DFT results

OH-terminated SiO₂(101) (α-cristobalite, single silanols, 4.9 OH nm⁻²), etch step (*O)3ZrF + HF(g) → (*O)2ZrF2···*OH (HF adding across the Zr-O back bond; Zr in place of the reacting Si atom), 1.63 nm² slab model by RPBE//r²SCAN+rVV10 (remark: not checked against measurements; a lower adsorbed state, with the proton already passed, may exist) -> initial-state adsorption energy Ead (negative for binding) -0.34 eV
H-passivated Si(100)-(2×1), each dimer atom bonded to one H, reaction Si-H* + Hf(OMe)4 → Si-Hf(OMe)3* + MeOH (ligand exchange on a hydrogen-ended surface), lateral cell area of 1.18 nm² by RPBE//r²SCAN+rVV10 (remark: not checked against measurements) -> pre-reaction adsorption energy, negative when bound 0.56 eV, energy of reaction between isolated reactants and isolated products 1.15 eV, energy of the adsorbed products relative to the separated reactants, before desorption 1.03 eV, desorption energy of the gas-phase product 0.12 eV